Calculated properties

- rock-salt AgCl in No. 225, (0 0 1) facet, 11.2 Å film: DFT-PBE average nearest-neighbour interatomic distance 2.773 Å, geometric slab thickness excluding atomic radii 8.558 Å, min. internuclear distance 2.746 Å
- Ba₂ZnMoO₆ in No. 225, (1 1 0) facet, 8.7 Å film: DFT-PBE average nearest-neighbour interatomic distance 2.108 Å, geometric slab thickness excluding atomic radii 8.379 Å, min. internuclear distance 1.777 Å